First-principles data

formula & case & functional & remark & principal ¹³C hyperfine coupling constant of smallest magnitude [MHz] & ¹³C hyperfine tensor eigenvalue with the second-largest absolute value [MHz] & ¹³C hyperfine principal value A$_{zz}$ (largest in magnitude) [MHz] & core-polarization contribution to the ¹³C isotropic hyperfine coupling constant [MHz] \\
\hline
4H-SiC & C–N defect pair (C$_\text{i}$–N$_\text{i}$), 4H polytype, charge 0, spin 1/2, about C1 symmetry, nucleus: C with 4 Si at 1.82 to 1.91 Å, 2.83 Å from the atom with the most spin & HSE06 & this charge is never the stable one & 29.4 & 29.9 & 40.6 & -3.15 \\